HSE06 with spin-orbit coupling run on CdSn2As2 [R-3m] finished: SOC-induced band gap narrowing (HSE06) = 0.00 eV
HSE06 with spin-orbit coupling run on orthorhombic LaSnBi [Cmcm] finished: SOC-induced band gap narrowing (HSE06) = 0.00 eV, non-SOC HSE06 bandgap = 0.00 eV
HSE06 with spin-orbit coupling run on trigonal Li3YBi2 [P-3m1] finished: SOC-induced band gap narrowing (HSE06) = 0.00 eV, non-SOC HSE06 bandgap = 0.00 eV
HSE06 with spin-orbit coupling run on hexagonal CaHgSn [P63mc] finished: SOC-induced band gap narrowing (HSE06) = 0.00 eV